AlNaSi (P4/nmm) was studied in DFT (r2SCAN), where its interband ε2 (0.5 eV) equals 0.97, its interband ε2 (0.75 eV) equals 3.0, its interband ε2 (1 eV) equals 1.8, its interband ε2 (1.25 eV) equals 2.0, its interband ε2 (1.5 eV) equals 2.2 and its interband ε2 (2 eV) equals 3.1.
Within DFT (r2SCAN), AuBaCuP (P4/nmm) is found to have a states at the Fermi level per eV per atom of its element (Ba 5d) of 0.27, a states at the Fermi level per eV per atom of its element (Cu 3d) of 0.35, a states at the Fermi level per eV per atom of its element (Au 5d) of 0.038 and a states at the Fermi level per eV per atom of its element (P 3p) of 0.78.
Within DFT (r2SCAN), Ge3SSc8Te4 (R-3m) is found to have a states at Fermi level with spin-orbit coupling of 0.33 per eV per atom.
Cl6SbTlZn (P312) was studied in r²SCAN+rVV10, where its distance to the next valence band equals 1.08 eV.
Within r²SCAN+U, iron oxyfluoride (Pmc2_1) is found to have a mean electron effective mass of 23.00 electron masses.
Fe4Si (I4/m) was studied in DFT (r2SCAN), where its states at the Fermi level per eV per atom of its element (Fe 3d) equals 0.44 and its states at the Fermi level per eV per atom of its element (Si 3p) equals 0.26.
Within DFT (r2SCAN), Co3Zr2 (Fdd2) is found to have a nearest neighbours (Co–Co) of 2.27 Å and a nearest neighbours (Zr–Co) of 2.66 Å.
Br2I2K2Sr (C2/m) was studied in r²SCAN+rVV10, where its hole mass (along b) equals 0.57 m_e, its hole mass (at 4° from [10−1]) equals 4.6 m_e and its hole mass (at 21° from the normal to the ab plane) equals 7.3 m_e.